Task: estimate the DFT (r2SCAN) result for orthorhombic Pd3AuO6 (Cmmm).
Answer: heat of formation -0.40 eV/atom

Q: What does r2SCAN+rVV10 give for tetragonal Rb2HgSiTe4 (I-42m)?
A: The heat of formation is -0.66 eV/atom.